Calculations on a (101) slab of BaMn2P2 (about 11 Å thick, with As for the outermost P) with PBEsol yield a net magnetic moment of 0.7 μB/atom.
Calculations on a (111) slab of Ni3Fe (about 8 Å thick, with Pd for the outermost Ni) with PBE (remark: doubtful) yield a net magnetic moment of 1.1 μB/atom.
With PBEsol, we obtain for MoNiSi [F-43m] a net magnetic moment of 0.4 μB/atom.
With PBEsol, we obtain for MnFeGaAs(001) [P2_1] (4.7 Å film) a net magnetic moment of 1.2 μB/atom.
With PBEsol, we obtain for TiCrN2 [P-6] a net magnetic moment of 0.0 μB/atom.
Calculations on KRbMn2F6 [Fm-3m] with r2SCAN (remark: not the ground state) yield a net magnetic moment of 1.0 μB/atom.
Calculations on an ultrathin sheet of manganese(III) chloride (MnCl3) [P3_212] (2 layers) with PBE (remark: not the ground state) yield a net magnetic moment of 1.0 μB/atom.
With LDA, we obtain for β-iron monoboride(001) (5.9 Å film) a net magnetic moment of 0.8 μB/atom.
With r2SCAN, we obtain for MnFe2Co(110) [P4mm] (3.9 Å film) a net magnetic moment of 2.8 μB/atom.
With WC, we obtain for an ultrathin sheet of CdI2-type manganese(II) iodide (2 layers) (remark: not the ground state) a net magnetic moment of 1.7 μB/atom.
Calculations on the (110) surface plane of cobalt (Co) [Fm-3m] (4.9 Å film) with LDA yield a net magnetic moment of 1.7 μB/atom.
Calculations on ScMnNi2P2(010) [Pmc2_1] (13.7 Å film) with r2SCAN yield a net magnetic moment of 0.6 μB/atom.